Formula, Symmetry, Case, Functional, Volume per atom [A^3/atom]
AuGaNi₂, P4/mmm, biaxially strained by -1.2% in the (001) plane, GGA-PBEsol, 12.7
Al₂Pd, Fm3̄m, biaxially strained by +3.6% in the (001) plane, optPBE-vdW, 18.1